ωB97M-V//ωB97X-D3(BJ) predicts that the gas-phase dissociation SbO(OH)2 → Sb(OH)2 + O (remark: not checked against measurements) has a dissociation energy at 0 K of 3.24 eV.
r2SCAN meta-GGA gives an O atom (bonded to 2 In and 1 Ga; 2.68 Å from the defect) at interstitial H (charge -1; as H on metal; nearest metals Zn at 1.7 Å, In at 1.8 Å, Zn at 2.9 Å, In at 3.2 Å and Ga at 3.3 Å) in amorphous InGaZnO4 of low density (4.75 g/cm³) (remark: not checked against measurements; a learned potential made the glass; usually not the lowest form at this charge; without the cell's charged background, about 0.2 eV higher per unit of positive charge; with the core hole its sign may differ) an initial-state O 1s core-level binding energy shift relative to the O average in the defect-free film of -0.22 eV and an initial-state chemical shift of the O 1s XPS binding energy from the same atom's defect-free value of -0.41 eV.
binary-encounter-Bethe (BEB) theory on Hartree-Fock orbitals with an ωB97M-V threshold predicts that gaseous V(NH2)4 (name: tetraamidovanadium) (remark: not checked against measurements; its ionization threshold is unsure; Hartree-Fock's electronic state may differ from DFT's) has a total electron ionization cross section at 8 eV of 0.0472 Å², a total electron ionization cross section at 10 eV of 0.455 Å², a total electron ionization cross section at 12 eV of 1.16 Å², a total electron ionization cross section at 15 eV of 2.54 Å², a total electron ionization cross section at 20 eV of 5.45 Å² and a total electron ionization cross section at 30 eV of 9.64 Å².
ωB97M-V/C-PCM//B3LYP-D4 gives H2O2 + SiH(OH)(SiH3)2 → H2O + Si(OH)2(SiH3)2 (in water) (undissociated molecules at 1 mol/L in pure water, no explicit solvent) (remark: checked against only a few measurements) a ΔrG(25 °C) of -428.7 kJ/mol.
DFT-LDA predicts that the polar Pca2₁ phase of Hf0.5Zr0.5O2 with 6.25 cat.% Gd and 6.25 cat.% Ta (stress-free, one quasi-random Hf14Zr14Gd2Ta2O64 cell, single domain, axis 1 the long one and 3 along the polarization as counted from fluorite) (remark: not checked against measurements) has a piezoelectric modulus d33 of -3.3 pm/V, a piezoelectric modulus d31 of -1.2 pm/V, a piezoelectric modulus d32 of -2.2 pm/V, a piezoelectric modulus d15 of -1.7 pm/V, a piezoelectric modulus d24 of 8.9 pm/V and a d33,f (clamped film, along c) of -4.53 pm/V.
a collision-limit estimate on ωB97M-V//PBE0-D3(BJ) gives the gas-phase reaction SiBr(NMe2)3 → Si(NMe2)3 + Br (remark: not checked against measurements) an upper limit of log10 k∞ (k∞ in s⁻¹) at 200 °C of -30.1, an upper limit of log10 k∞ (k∞ in s⁻¹) at 300 °C of -21.9 and an upper limit of log10 k∞ (k∞ in s⁻¹) at 400 °C of -16.1.
transition-state theory on HSE06-D3(BJ)//r2SCAN+rVV10 gives the reaction SiH2Cl2(g) → SiHCl2* + H* (dissociative adsorption) at the two atoms of one dimer (bare Ge and bare Ge) on clean Si(001)-(2×1) (2.36 nm² cell) (remark: r2SCAN+rVV10 missed its lab check on barriers) a decadic logarithm of the rate per available site in 1/s, from the gas phase over the barrier, at 1 Torr and 400 °C of 0.8, a decadic logarithm of the rate per available site in 1/s, from the gas phase over the barrier, at 1 Torr and 600 °C of 0.9, a decadic logarithm of the rate per available site in 1/s, from the gas phase over the barrier, at 1 Torr and 800 °C of 1.1, a decadic logarithm of the rate per available site in 1/s, from the gas phase over the barrier, at 1 Torr and 1000 °C of 1.2, a log k (base 10, s⁻¹) referenced to the adsorbed state, T = 400 °C of 7.8 and a log k (base 10, s⁻¹) referenced to the adsorbed state, T = 600 °C of 8.7.
HSE06 on r2SCAN+rVV10 geometries predicts that B-substituted AlN in the zinc blende structure, with a B cation site fraction of 25% (stress-free, one quasi-random Al36B12N48 cell) (remark: not checked against measurements) has a VBM relative to wurtzite, aligned at the anions of -0.15 eV and a ΔCBM vs. wurtzite, anion alignment of -1.68 eV.